Simulation summary

* C20H11ClN2O3 (P-1, triclinic): r²SCAN+rVV10 shifted to the HSE06 gap n (λ = 589 nm, E at 48° to a) 1.72, principal refractive index at 589 nm (40° from b) 1.77, n (λ = 589 nm, E at 45° to a) 2.35
* SeOF (P1, triclinic): r²SCAN+rVV10 electron m* at 13° relative to [110] 0.84 m₀, electron m* at 11° relative to [1−10] 1.6 m₀, electron mass 6° off the ab-plane normal 7.6 m₀
* BaZnOTe (P3m1, trigonal): r²SCAN+rVV10 shifted to the HSE06 gap threshold energy for direct absorption of 1 per micrometer 2.92 eV, theoretical absorption edge offset above Eg 0.02 eV, threshold energy for direct absorption of 10 per micrometer 3.54 eV, direct contribution to the absorption coefficient at 589 nm 0.00 per μm, ideal solar cell efficiency for a 0.5 μm thick absorber with direct absorption only 5.5 %
* Cu7Al3 (C2/m): r2SCAN meta-GGA Im ε_inter at ħω = 0.5 eV 46, Im ε_inter at ħω = 0.75 eV 17, Im ε_inter at ħω = 1 eV 7.4, Im ε_inter at ħω = 1.25 eV 4.0, Im ε_inter at ħω = 1.5 eV 3.2, Im ε_inter at ħω = 2 eV 10
* Y-Co-Pt-Al compound Y2CoPtAl4 (Amm2, orthorhombic): r2SCAN meta-GGA mean Bader effective charge QB of Y 1.64 e, mean Bader effective charge QB of Co -3.32 e, mean Bader effective charge QB of Pt -3.97 e, mean Bader effective charge QB of Al 1.00 e
* ScZnSi (Pnma): r2SCAN meta-GGA ωp 3.14 eV, r.m.s. Fermi speed 3.29 ×10⁵ m/s, ρ0 × λ 18.2 ×10⁻¹⁶ Ω m², minimum plasma frequency 2.90 eV, maximum plasma energy ħω_p 3.28 eV, electrical resistivity times electron mean free path (ρ·λ) for transport along the best axis 16.6 ×10⁻¹⁶ Ω m²
* UP2O8Cl (C2/m, monoclinic): HSE06 hybrid DFT theoretical energy gap 3.08 eV
* Fe-Rh-Cu compound FeRh2Cu (P4/mmm, tetragonal): r2SCAN meta-GGA shear modulus μ 77.3 GPa, elastic modulus (E) 206 GPa, transverse contraction ratio 0.34, calculated density 10.4 g/cm³, inverse volume compressibility 209 GPa, universal elastic anisotropy (AU) 1.9
* CaZn2Ti2O7 (calcium zinc titanium oxide) (Imm2, orthorhombic): r2SCAN meta-GGA bulk/shear modulus ratio 2.48, longitudinal sound velocity vL 6.31 km s⁻¹, S-wave velocity VS 3.23 km s⁻¹, Debye sound velocity vD 3.62 km s⁻¹, Debye characteristic temperature 474 K, minimum lattice thermal conductivity 1.4 W/m-K
* Ca-Pt-Cu-In compound Ca2Pt5Cu2In (P4/mbm, tetragonal): r2SCAN meta-GGA mean Bader effective charge QB of Ca 1.41 e, mean Bader effective charge QB of Pt -0.77 e, mean Bader effective charge QB of Cu 0.12 e, mean Bader effective charge QB of In 0.78 e
* Fe-Co-Pt compound Fe2Co3Pt3 (Pmmm, orthorhombic): r2SCAN meta-GGA mean Bader effective charge QB of Fe 0.74 e, mean Bader effective charge QB of Co 0.33 e, mean Bader effective charge QB of Pt -0.82 e
* Ba6Ga2I3Br (C2/m, monoclinic): r²SCAN+rVV10 net spin moment 0.01 μB per atom